r²SCAN gives the recoil ejection of Br from the surface of aminated monoclinic HfO2(001), with 3.8 bridging NH2 and 3.8 bridging OH per nm², then modified (NH2 replaced by Br: 0.9 per nm²) (outward normal impulse on the bromine atom, bound to 1 surface hafnium atom and recessed 0.19 Å from the highest atom, 1.06 nm² simulation cell at 0 K) a length of its Br-Hf bond to the surface (before the kick) of 2.75 Å, a Bader charge of the kicked Br (before the kick) of -0.71 e and a mean Bader charge of the Hf bonded to it (before the kick) of 2.56 e.